{"compound": "bare Mo(110)", "system": "reaction [C6H5N]H* + AlEt3 → [C6H5N]AlEt2* + C2H6 (AlEt3 = triethylaluminium) at a full inhibitor layer of aniline (bound by aniline → C6H6N* + ½ H2; 2.6 per nm²), 1.54 nm² cell, gas at 10 Pa", "method": "transition-state theory on optB88-vdW//r2SCAN+rVV10", "remark": "not checked against measurements; with estimated vibrations", "log10(r_net / s⁻¹) per site at 150 °C, competing reactions neglected": -2.3, "log10(r_net / s⁻¹) per site at 250 °C, competing reactions neglected": -2.4, "log10(r_net / s⁻¹) per site at 350 °C, competing reactions neglected": -2.4}